Mo(110)-(2×1) with 0.5 ML of O in threefold hollow sites, surface Mo atom (bonded to O and 9 Mo, and to N of the adsorbate; 1.1 Å below the adsorbate-free surface's top heavy atom) beside adsorbed atomic N, adsorbate coverage of 0.89 per nm²
functional: r²SCAN+rVV10
bond length Mo-O: 1.98 Å
shortest bond length Mo-Mo: 2.54 Å
longest bond length Mo-Mo: 3.22 Å
bond length Mo-N (to the adsorbate): 1.95 Å